First-principles data

Crystal; Symmetry; Theory; CIELAB lightness L*; a*; b* coordinate in CIELAB colour space; CIELAB chroma C*
Mo2Ta5; C2/m, monoclinic; r2SCAN; 78; 1; 2; 2